According to PBEsol, a gallium-on-bismuth substitution (site 2 of 2) in a sheet of ScBi2SbTe6 (1-in-4 replacement) has a calculated maximum bandgap in the neighbourhood of the Fermi energy of 0.706 eV and a calculated highest occupied to lowest unoccupied eigenvalue gap of 0.706 eV. At the rev-vdW-DF2 level, a neutral C vacancy (site 5 of 5) in TiSi4C5 (R3m) (40-atom cell) shows a calculated maximum bandgap in the neighbourhood of the Fermi energy of 0.725 eV and a calculated highest occupied to lowest unoccupied eigenvalue gap of 0.000 eV. At the PBEsol level, a nitrogen-on-oxygen substitution (4-fold site) in monoclinic HfO2 (P21/c) (1-in-16 replacement) shows a calculated maximum bandgap in the neighbourhood of the Fermi energy of 3.292 eV and a calculated highest occupied to lowest unoccupied eigenvalue gap of 0.333 eV. As measured, undoped HfO2 (monoclinic, P21/c) has a band gap of 5.7 eV. At the PBEsol level, neutral arsenic on the antimony site in trigonal GaAlAsSb (P3m1) (-2% biaxial epitaxial strain on (0001) (ordered-phase indexing), 36-atom simulation cell) shows a calculated maximum bandgap in the neighbourhood of the Fermi energy of 0.464 eV and a calculated highest occupied to lowest unoccupied eigenvalue gap of 0.464 eV.